Relaxed structures from a DFT study of these cases:
- a bilayer of α-In2Se3-type In2Te3 (fourfold side down) in AbBcA BaAcB stacking; sites lettered from the bottom, anions in capitals
- a bilayer of α-In2Se3-type In2Te3 (fourfold side down) in AbBcA CbBaC stacking; sites lettered from the bottom, anions in capitals
- a bilayer of α-In2Se3-type In2Te3 (fourfold side down) midway between AbBcA BaAcB and AbBcA CbBaC stacking; sites lettered from the bottom, anions in capitals
- a bilayer of α-In2Se3-type In2Te3 (fourfold side down) in AbBcA AcCbA stacking; sites lettered from the bottom, anions in capitals
- a bilayer of α-In2Se3-type In2Te3 (fourfold side down) sliding from AbBcA BaAcB to AbBcA CbBaC stacking; sites lettered from the bottom, anions in capitals
- a bilayer of α-In2Se3-type In2Te3 (fourfold side down) with its upper layer shifted 5/12 of the cell's long diagonal from AbBcA AcCbA stacking; sites lettered from the bottom, anions in capitals
- a bilayer of α-In2Se3-type In2Te3 (fourfold side down) with its upper layer shifted 7/12 of the cell's long diagonal from AbBcA AcCbA stacking; sites lettered from the bottom, anions in capitals
- a bilayer of α-In2Se3-type In2Te3 (fourfold side down) with its upper layer shifted 5/6 of the cell's long diagonal from AbBcA AcCbA stacking; sites lettered from the bottom, anions in capitals

They can include metastable forms, forms that only their symmetry keeps from distorting, and reference structures, such as a clean host or a free molecule. Many lattices were held, and may come from another functional.

A free-standing sheet (4 In and 6 Te atoms), relaxed in r2SCAN+rVV10:
10
Lattice="3.7448 -2.1621 0 3.7448 2.1621 0 0 0 32" pbc="T T F"
Te 0 0 6.534
In 2.497 0 7.896
Te 2.497 0 10.618
In 4.993 0 12.418
Te 0 0 13.889
Te 0 0 18.114
In 4.993 0 19.477
Te 4.993 0 22.198
In 2.497 0 23.999
Te 0 0 25.466

A free-standing sheet (4 In and 6 Te atoms), relaxed in r2SCAN+rVV10 with the layers' lateral shift held:
10
Lattice="3.7448 -2.1621 0 3.7448 2.1621 0 0 0 32" pbc="T T F"
Te 0.01 0 7.117
In 2.507 0 8.479
Te 2.495 0 11.201
In 4.985 0 13.001
Te 7.479 0 14.471
Te 2.463 0 17.74
In 0.007 0 19.149
Te 5.743 0 21.329
In 2.723 0 23.334
Te 0.299 0 24.788

A free-standing sheet (4 In and 6 Te atoms), relaxed in r2SCAN+rVV10:
10
Lattice="3.7448 -2.1621 0 3.7448 2.1621 0 0 0 32" pbc="T T F"
Te 0 0 6.981
In 2.497 0 8.343
Te 2.497 0 11.065
In 4.993 0 12.865
Te 0 0 14.335
Te 2.497 0 17.666
In 0 0 19.03
Te 0 0 21.752
In 4.993 0 23.553
Te 2.497 0 25.019

A free-standing sheet (4 In and 6 Te atoms), relaxed in r2SCAN+rVV10 with the layers' lateral shift held:
10
Lattice="3.7448 -2.1621 0 3.7448 2.1621 0 0 0 32" pbc="T T F"
Te 7.389 0 6.961
In 2.392 0 8.323
Te 2.526 0 11.042
In 5.078 0 12.844
Te 0.091 0 14.314
Te 3.017 0 17.689
In 0.518 0 19.053
Te 0.663 0 21.77
In 5.705 0 23.574
Te 3.205 0 25.04

A free-standing sheet (4 In and 6 Te atoms), relaxed in r2SCAN+rVV10 with the layers' lateral shift held:
10
Lattice="3.7448 -2.1621 0 3.7448 2.1621 0 0 0 32" pbc="T T F"
Te 7.475 0 6.908
In 2.482 0 8.27
Te 2.498 0 10.992
In 5.003 0 12.791
Te 0.018 0 14.262
Te 3.732 0 17.74
In 1.231 0 19.103
Te 1.257 0 21.825
In 6.252 0 23.625
Te 3.755 0 25.093

A free-standing sheet (4 In and 6 Te atoms), relaxed in r2SCAN+rVV10 with the layers' lateral shift held:
10
Lattice="3.7448 -2.1621 0 3.7448 2.1621 0 0 0 32" pbc="T T F"
Te 0.074 0 6.963
In 2.573 0 8.325
Te 2.475 0 11.046
In 4.93 0 12.844
Te 7.423 0 14.316
Te 4.483 0 17.688
In 1.984 0 19.049
Te 1.832 0 21.768
In 6.771 0 23.572
Te 4.279 0 25.039

A free-standing sheet (4 In and 6 Te atoms), relaxed in r2SCAN+rVV10:
10
Lattice="3.7448 -2.1621 0 3.7448 2.1621 0 0 0 32" pbc="T T F"
Te 0 0 6.997
In 2.497 0 8.359
Te 2.497 0 11.082
In 4.993 0 12.877
Te 0 0 14.35
Te 4.993 0 17.653
In 2.497 0 19.014
Te 2.497 0 21.737
In 0 0 23.536
Te 4.993 0 25.005

A free-standing sheet (4 In and 6 Te atoms), relaxed in r2SCAN+rVV10 with the layers' lateral shift held:
10
Lattice="3.7448 -2.1621 0 3.7448 2.1621 0 0 0 32" pbc="T T F"
Te 7.267 0 6.834
In 2.267 0 8.197
Te 2.57 0 10.902
In 5.181 0 12.713
Te 0.192 0 14.183
Te 6.011 0 17.823
In 3.518 0 19.186
Te 3.817 0 21.892
In 1.441 0 23.707
Te 6.434 0 25.173

A free-standing sheet (4 In and 6 Te atoms), relaxed in rev-vdW-DF2:
10
Lattice="3.7648 -2.1736 0 3.7648 2.1736 0 0 0 33" pbc="T T F"
Te 0 0 7.023
In 2.51 0 8.404
Te 2.51 0 11.156
In 5.02 0 12.952
Te 0 0 14.446
Te 0 0 18.556
In 5.02 0 19.94
Te 5.02 0 22.694
In 2.51 0 24.492
Te 0 0 25.981

A free-standing sheet (4 In and 6 Te atoms), relaxed in rev-vdW-DF2 with the layers' lateral shift held:
10
Lattice="3.7648 -2.1736 0 3.7648 2.1736 0 0 0 33" pbc="T T F"
Te 7.522 0 7.693
In 2.501 0 9.077
Te 2.512 0 11.828
In 5.027 0 13.623
Te 0.007 0 15.121
Te 2.581 0 18.135
In 0.114 0 19.592
Te 5.702 0 21.684
In 2.67 0 23.71
Te 0.228 0 25.181

A free-standing sheet (4 In and 6 Te atoms), relaxed in rev-vdW-DF2:
10
Lattice="3.7648 -2.1736 0 3.7648 2.1736 0 0 0 33" pbc="T T F"
Te 0 0 7.5
In 2.51 0 8.88
Te 2.51 0 11.634
In 5.02 0 13.428
Te 0 0 14.923
Te 2.51 0 18.074
In 0 0 19.464
Te 0 0 22.219
In 5.02 0 24.016
Te 2.51 0 25.506

A free-standing sheet (4 In and 6 Te atoms), relaxed in rev-vdW-DF2 with the layers' lateral shift held:
10
Lattice="3.7648 -2.1736 0 3.7648 2.1736 0 0 0 33" pbc="T T F"
Te 7.409 0 7.482
In 2.386 0 8.863
Te 2.548 0 11.611
In 5.118 0 13.408
Te 0.108 0 14.904
Te 3.015 0 18.095
In 0.502 0 19.485
Te 0.675 0 22.234
In 5.749 0 24.036
Te 3.236 0 25.526

A free-standing sheet (4 In and 6 Te atoms), relaxed in rev-vdW-DF2 with the layers' lateral shift held:
10
Lattice="3.7648 -2.1736 0 3.7648 2.1736 0 0 0 33" pbc="T T F"
Te 7.485 0 7.427
In 2.464 0 8.808
Te 2.519 0 11.56
In 5.056 0 13.353
Te 0.046 0 14.851
Te 3.721 0 18.15
In 1.205 0 19.536
Te 1.278 0 22.291
In 6.312 0 24.089
Te 3.799 0 25.58

A free-standing sheet (4 In and 6 Te atoms), relaxed in rev-vdW-DF2 with the layers' lateral shift held:
10
Lattice="3.7648 -2.1736 0 3.7648 2.1736 0 0 0 33" pbc="T T F"
Te 0.1 0 7.491
In 2.612 0 8.872
Te 2.478 0 11.624
In 4.938 0 13.414
Te 7.441 0 14.917
Te 4.541 0 18.09
In 2.026 0 19.473
Te 1.827 0 22.222
In 6.781 0 24.025
Te 4.277 0 25.516

A free-standing sheet (4 In and 6 Te atoms), relaxed in rev-vdW-DF2:
10
Lattice="3.7648 -2.1736 0 3.7648 2.1736 0 0 0 33" pbc="T T F"
Te 0 0 7.523
In 2.51 0 8.904
Te 2.51 0 11.659
In 5.02 0 13.445
Te 0 0 14.948
Te 5.02 0 18.055
In 2.51 0 19.438
Te 2.51 0 22.195
In 0 0 23.992
Te 5.02 0 25.484

A free-standing sheet (4 In and 6 Te atoms), relaxed in rev-vdW-DF2 with the layers' lateral shift held:
10
Lattice="3.7648 -2.1736 0 3.7648 2.1736 0 0 0 33" pbc="T T F"
Te 7.21 0 7.394
In 2.181 0 8.777
Te 2.628 0 11.494
In 5.284 0 13.308
Te 0.266 0 14.805
Te 5.965 0 18.201
In 3.462 0 19.586
Te 3.858 0 22.313
In 1.51 0 24.139
Te 6.538 0 25.626

A free-standing sheet (4 In and 6 Te atoms), relaxed in optB86b-vdW:
10
Lattice="3.7553 -2.1681 0 3.7553 2.1681 0 0 0 33" pbc="T T F"
Te 0 0 7.03
In 2.504 0 8.415
Te 2.504 0 11.163
In 5.007 0 12.959
Te 0 0 14.454
Te 0 0 18.549
In 5.007 0 19.936
Te 5.007 0 22.686
In 2.504 0 24.482
Te 0 0 25.972

A free-standing sheet (4 In and 6 Te atoms), relaxed in optB86b-vdW with the layers' lateral shift held:
10
Lattice="3.7553 -2.1681 0 3.7553 2.1681 0 0 0 33" pbc="T T F"
Te 7.499 0 7.695
In 2.492 0 9.082
Te 2.506 0 11.829
In 5.016 0 13.624
Te 0.011 0 15.124
Te 2.587 0 18.138
In 0.126 0 19.6
Te 5.678 0 21.678
In 2.656 0 23.702
Te 0.219 0 25.175

A free-standing sheet (4 In and 6 Te atoms), relaxed in optB86b-vdW:
10
Lattice="3.7553 -2.1681 0 3.7553 2.1681 0 0 0 33" pbc="T T F"
Te 0 0 7.502
In 2.504 0 8.887
Te 2.504 0 11.637
In 5.007 0 13.43
Te 0 0 14.926
Te 2.504 0 18.071
In 0 0 19.464
Te 0 0 22.215
In 5.007 0 24.011
Te 2.504 0 25.503

A free-standing sheet (4 In and 6 Te atoms), relaxed in optB86b-vdW with the layers' lateral shift held:
10
Lattice="3.7553 -2.1681 0 3.7553 2.1681 0 0 0 33" pbc="T T F"
Te 7.387 0 7.485
In 2.376 0 8.87
Te 2.544 0 11.614
In 5.108 0 13.412
Te 0.109 0 14.908
Te 3.004 0 18.092
In 0.497 0 19.485
Te 0.677 0 22.229
In 5.737 0 24.03
Te 3.23 0 25.521

A free-standing sheet (4 In and 6 Te atoms), relaxed in optB86b-vdW with the layers' lateral shift held:
10
Lattice="3.7553 -2.1681 0 3.7553 2.1681 0 0 0 33" pbc="T T F"
Te 7.46 0 7.429
In 2.452 0 8.814
Te 2.514 0 11.563
In 5.048 0 13.355
Te 0.051 0 14.855
Te 3.705 0 18.147
In 1.195 0 19.537
Te 1.278 0 22.287
In 6.301 0 24.084
Te 3.794 0 25.576

A free-standing sheet (4 In and 6 Te atoms), relaxed in optB86b-vdW with the layers' lateral shift held:
10
Lattice="3.7553 -2.1681 0 3.7553 2.1681 0 0 0 33" pbc="T T F"
Te 0.106 0 7.495
In 2.613 0 8.88
Te 2.467 0 11.627
In 4.92 0 13.418
Te 7.418 0 14.921
Te 4.542 0 18.086
In 2.034 0 19.473
Te 1.815 0 22.217
In 6.754 0 24.019
Te 4.258 0 25.511

A free-standing sheet (4 In and 6 Te atoms), relaxed in optB86b-vdW:
10
Lattice="3.7553 -2.1681 0 3.7553 2.1681 0 0 0 33" pbc="T T F"
Te 0 0 7.524
In 2.504 0 8.908
Te 2.504 0 11.659
In 5.007 0 13.445
Te 0 0 14.949
Te 5.007 0 18.055
In 2.504 0 19.441
Te 2.504 0 22.194
In 0 0 23.99
Te 5.007 0 25.483

A free-standing sheet (4 In and 6 Te atoms), relaxed in optB86b-vdW with the layers' lateral shift held:
10
Lattice="3.7553 -2.1681 0 3.7553 2.1681 0 0 0 33" pbc="T T F"
Te 6.143 0 7.866
In 1.108 0 9.313
Te 3.104 0 11.391
In 6.117 0 13.389
Te 1.052 0 14.881
Te 6.149 0 17.984
In 3.649 0 19.364
Te 3.792 0 22.121
In 1.341 0 23.919
Te 6.349 0 25.419

A free-standing sheet (4 In and 6 Te atoms), relaxed in LDA:
10
Lattice="3.693 -2.1322 0 3.693 2.1322 0 0 0 32" pbc="T T F"
Te 0 0 6.701
In 2.462 0 8.058
Te 2.462 0 10.762
In 4.924 0 12.517
Te 0 0 13.987
Te 0 0 18.016
In 4.924 0 19.374
Te 4.924 0 22.082
In 2.462 0 23.838
Te 0 0 25.302

A free-standing sheet (4 In and 6 Te atoms), relaxed in LDA with the layers' lateral shift held:
10
Lattice="3.693 -2.1322 0 3.693 2.1322 0 0 0 32" pbc="T T F"
Te 7.357 0 7.425
In 2.432 0 8.783
Te 2.473 0 11.488
In 4.948 0 13.242
Te 0.025 0 14.723
Te 2.588 0 17.555
In 0.166 0 19.007
Te 5.543 0 21.001
In 2.593 0 22.985
Te 0.189 0 24.428

A free-standing sheet (4 In and 6 Te atoms), relaxed in LDA:
10
Lattice="3.693 -2.1322 0 3.693 2.1322 0 0 0 32" pbc="T T F"
Te 0 0 7.205
In 2.462 0 8.561
Te 2.462 0 11.268
In 4.924 0 13.02
Te 0 0 14.496
Te 2.462 0 17.501
In 0 0 18.87
Te 0 0 21.58
In 4.924 0 23.336
Te 2.462 0 24.801

A free-standing sheet (4 In and 6 Te atoms), relaxed in LDA with the layers' lateral shift held:
10
Lattice="3.693 -2.1322 0 3.693 2.1322 0 0 0 32" pbc="T T F"
Te 7.287 0 7.185
In 2.362 0 8.542
Te 2.486 0 11.245
In 5.004 0 12.999
Te 0.094 0 14.476
Te 2.968 0 17.523
In 0.503 0 18.891
Te 0.663 0 21.597
In 5.628 0 23.356
Te 3.164 0 24.821

A free-standing sheet (4 In and 6 Te atoms), relaxed in LDA with the layers' lateral shift held:
10
Lattice="3.693 -2.1322 0 3.693 2.1322 0 0 0 32" pbc="T T F"
Te 7.351 0 7.13
In 2.427 0 8.487
Te 2.462 0 11.193
In 4.953 0 12.943
Te 0.042 0 14.423
Te 3.655 0 17.579
In 1.186 0 18.943
Te 1.254 0 21.653
In 6.187 0 23.409
Te 3.722 0 24.876

A free-standing sheet (4 In and 6 Te atoms), relaxed in LDA with the layers' lateral shift held:
10
Lattice="3.693 -2.1322 0 3.693 2.1322 0 0 0 32" pbc="T T F"
Te 0.095 0 7.199
In 2.56 0 8.556
Te 2.424 0 11.261
In 4.849 0 13.009
Te 7.306 0 14.493
Te 4.44 0 17.513
In 1.971 0 18.874
Te 1.798 0 21.582
In 6.665 0 23.341
Te 4.206 0 24.809

A free-standing sheet (4 In and 6 Te atoms), relaxed in LDA:
10
Lattice="3.693 -2.1322 0 3.693 2.1322 0 0 0 32" pbc="T T F"
Te 0 0 7.234
In 2.462 0 8.59
Te 2.462 0 11.299
In 4.924 0 13.042
Te 0 0 14.529
Te 4.924 0 17.477
In 2.462 0 18.837
Te 2.462 0 21.55
In 0 0 23.305
Te 4.924 0 24.774

A free-standing sheet (4 In and 6 Te atoms), relaxed in LDA with the layers' lateral shift held:
10
Lattice="3.693 -2.1322 0 3.693 2.1322 0 0 0 32" pbc="T T F"
Te 7.16 0 7.04
In 2.231 0 8.398
Te 2.545 0 11.086
In 5.106 0 12.848
Te 0.192 0 14.324
Te 5.918 0 17.682
In 3.465 0 19.043
Te 3.77 0 21.737
In 1.423 0 23.507
Te 6.351 0 24.971

A free-standing sheet (4 In and 6 Te atoms), relaxed in r2SCAN+rVV10 with the layers' lateral shift held:
10
Lattice="3.7448 -2.1621 0 3.7448 2.1621 0 0 0 32" pbc="T T F"
Te 3.722 2.021 6.893
In 2.473 -0.145 8.256
Te 2.496 0.037 10.971
In 5.011 0.12 12.776
Te 3.774 -2.033 14.247
Te 3.696 0.367 17.759
In 1.195 0.367 19.122
Te 1.275 0.604 21.833
In 6.282 0.686 23.641
Te 3.78 0.679 25.107
